Simulation summary

Sr2Au4In5 in Immm / r2SCAN / interband part of Im ε(ω) at a photon energy of 3 eV 7.1 / interband part of Im ε(ω) at a photon energy of 5 eV 4.0